First-principles data

Compound  Symmetry  Theory  Remark  ΔE_mix vs. Fm-3m Pt and Fm-3m Ru [meV per atom]
RuPt  P4/mmm  DFT (PBE)  doubtful: it includes the strain energy of another functional's geometry  22.97